DFT results

gas-phase dissociative ionization e⁻ + BMe(NEt2) → BMe + NEt2⁺ (rearranged) + 2 e⁻ / CCSD(T)//ωB97X-D3(BJ) (remark: not checked against measurements) / thermochemical threshold Eth(0 K): 9.14 eV
MoFCl⁺ + O + 2e⁻ channel in electron ionization of gaseous MoOFCl / PBE0-D3(BJ)//ωB97X-D3(BJ) (remark: not checked against measurements) / thermochemical threshold Eth(0 K): 15.25 eV
the gas-phase dissociative electron attachment e⁻ + HfCpBr3 → HfBr3⁻ + Cp / B2GP-PLYP-D3(BJ)//ωB97X-D3(BJ) (remark: not checked against measurements) / thermochemical threshold Eth(0 K): 3.39 eV
gas-phase ion-pair formation e⁻ + MeOCH2CH2OMe → CH3OCHCH2OCH3⁺ + H⁻ + e⁻, parent molecule: 1,2-dimethoxyethane / B2GP-PLYP-D3(BJ)//ωB97X-D3(BJ) (remark: not checked against measurements) / thermochemical threshold Eth(0 K): 9.73 eV
gas-phase ion-pair formation e⁻ + LaEtCl2 → LaCl2⁺ + C2H5⁻ + e⁻ / B2GP-PLYP-D3(BJ)//ωB97X-D3(BJ) (remark: not checked against measurements) / thermochemical threshold Eth(0 K): 8.95 eV
gas-phase DEA reaction SiF2I + e⁻ → SiF2 + I⁻ / PBE0-D3(BJ)//ωB97X-D3(BJ) (remark: not checked against measurements) / thermochemical threshold Eth(0 K): -1.58 eV
WF5⁺ + F + 2e⁻ channel in electron ionization of gaseous WF6 / CCSD(T)//ωB97X-D3(BJ) (remark: not checked against measurements; some of this molecule's thresholds have a large triples correction) / thermochemical threshold Eth(0 K): 14.12 eV
gas-phase dissociative electron attachment e⁻ + SnMe3Et → SnMe2Et + CH3⁻ / B2GP-PLYP-D3(BJ)//ωB97X-D3(BJ) (remark: not checked against measurements) / thermochemical threshold Eth(0 K): 2.96 eV
gas-phase reaction e + AlClI → AlCl + I⁺ + 2e / PBE0-D3(BJ)//ωB97X-D3(BJ) (remark: not checked against measurements) / thermochemical threshold Eth(0 K): 12.12 eV
gas-phase ion-pair process e⁻ + C2H5Cl → CH2Cl⁺ + CH3⁻ + e⁻, parent molecule: chloroethane / ωB97M-V//ωB97X-D3(BJ) (remark: not checked against measurements) / thermochemical threshold Eth(0 K): 12.40 eV
ionizing electron–BF2(OH) collision producing BF2 + OH⁺ + 2e in the gas phase / r2SCAN-D4//ωB97X-D3(BJ) (remark: not checked against measurements) / thermochemical threshold Eth(0 K): 19.18 eV
reaction SnH3(g) + e⁻ → SnH2⁺(g, loosely bound complex) + H(g) + 2e⁻ / ωB97M-V//ωB97X-D3(BJ) (remark: not checked against measurements) / thermochemical threshold Eth(0 K): 9.75 eV
gas-phase reaction e + MoOCl(OH) → MoCl(OH) + O⁺ + 2e / PBE0-D3(BJ)//ωB97X-D3(BJ) (remark: not checked against measurements) / thermochemical threshold Eth(0 K): 20.31 eV
gas-phase dissociative ionization e⁻ + CoCp(NH3) → CoCp + NH3⁺ + 2 e⁻ / r2SCAN-D4//ωB97X-D3(BJ) (remark: not checked against measurements) / thermochemical threshold Eth(0 K): 11.41 eV
the gas-phase dissociative electron attachment e⁻ + MgEt(OH) → Mg(OH) + C2H5⁻ / PBE0-D3(BJ)//ωB97X-D3(BJ) (remark: not checked against measurements) / thermochemical threshold Eth(0 K): 2.64 eV
the gas-phase dissociative electron attachment e⁻ + Nb(NtBu)(OH) → Nb(NtBu)⁻ + OH / ωB97M-V//ωB97X-D3(BJ) (remark: not checked against measurements; a ground state's spin is unsure) / thermochemical threshold Eth(0 K): 3.95 eV
the gas-phase dissociative ionization e⁻ + MoHCl4 → MoCl4⁺ + H + 2 e⁻ / r2SCAN-D4//ωB97X-D3(BJ) (remark: not checked against measurements) / thermochemical threshold Eth(0 K): 9.98 eV
gas-phase dissociative electron attachment e⁻ + GaMe(nPr) → Ga(nPr) + CH3⁻ / ωB97M-V//ωB97X-D3(BJ) (remark: not checked against measurements) / thermochemical threshold Eth(0 K): 1.38 eV
gas-phase ion-pair formation e⁻ + Co(acac)2 → Co(acac)⁺ + acac⁻ + e⁻, acac: acetylacetonato / ωB97M-V//ωB97X-D3(BJ) (remark: not checked against measurements) / thermochemical threshold Eth(0 K): 8.42 eV
F atom elimination from RhFCl2 upon gas-phase electron capture to leave the RhCl2⁻ anion / PBE0-D3(BJ)//ωB97X-D3(BJ) (remark: not checked against measurements) / thermochemical threshold Eth(0 K): -0.33 eV
gas-phase ion-pair formation e⁻ + tBuCOOH → (CH3)3CCO⁺ + OH⁻ + e⁻, parent molecule: pivalic acid / ωB97M-V//ωB97X-D3(BJ) (remark: not checked against measurements) / thermochemical threshold Eth(0 K): 9.33 eV
the gas-phase dissociative electron attachment e⁻ + TeOCl2 → TeCl2 + O⁻ / ωB97M-V//ωB97X-D3(BJ) (remark: not checked against measurements) / thermochemical threshold Eth(0 K): 2.07 eV
gas-phase dissociative ionization e⁻ + Zr(vinyl)Cl3 → ZrCl3⁺ + C2H3 + 2 e⁻ / r2SCAN-D4//ωB97X-D3(BJ) (remark: not checked against measurements) / thermochemical threshold Eth(0 K): 10.99 eV
the gas-phase ion-pair formation e⁻ + HfCp(OH)3 → Hf(OH)3⁺ + Cp⁻ + e⁻ / PBE0-D3(BJ)//ωB97X-D3(BJ) (remark: not checked against measurements) / thermochemical threshold Eth(0 K): 8.71 eV
gas-phase ion-pair process e⁻ + Sn(OH)2 → Sn(OH)⁺ + OH⁻ + e⁻ / ωB97M-V//ωB97X-D3(BJ) (remark: not checked against measurements) / thermochemical threshold Eth(0 K): 9.06 eV
the gas-phase dissociative ionization e⁻ + SiBr(NMe2)3 → Si(NMe2)3⁺ + Br + 2 e⁻ / r2SCAN-D4//ωB97X-D3(BJ) (remark: not checked against measurements) / thermochemical threshold Eth(0 K): 9.27 eV
the gas-phase dissociative electron attachment e⁻ + Ti(iPr)(OMe)3 → Ti(OMe)3 + iPr⁻ / r2SCAN-D4//ωB97X-D3(BJ) (remark: not checked against measurements) / thermochemical threshold Eth(0 K): 2.52 eV
formation of the loosely bound complex CH2FCF2⁻ and a free F atom by DEA to CH2FCF3 in the gas phase, parent molecule: 1,1,1,2-tetrafluoroethane / r2SCAN-D4//ωB97X-D3(BJ) (remark: not checked against measurements) / thermochemical threshold Eth(0 K): 3.20 eV
the gas-phase dissociative electron attachment e⁻ + TaOBr2 → TaBr2 + O⁻ / CCSD(T)//ωB97X-D3(BJ) (remark: not checked against measurements; a ground state's spin is unsure) / thermochemical threshold Eth(0 K): 6.77 eV
gas-phase dissociative electron attachment e⁻ + ZrCpF → ZrCp + F⁻ / r2SCAN-D4//ωB97X-D3(BJ) (remark: not checked against measurements; a ground state's spin is unsure) / thermochemical threshold Eth(0 K): 3.58 eV
the gas-phase dissociative ionization e⁻ + ZnMe(SiH3) → Zn(SiH3) + CH3⁺ + 2 e⁻ / ωB97M-V//ωB97X-D3(BJ) (remark: not checked against measurements) / thermochemical threshold Eth(0 K): 12.78 eV
gas-phase dissociative ionization e⁻ + InMe(O2CH) → In(O2CH) + CH3⁺ + 2 e⁻ / B2GP-PLYP-D3(BJ)//ωB97X-D3(BJ) (remark: not checked against measurements) / thermochemical threshold Eth(0 K): 10.39 eV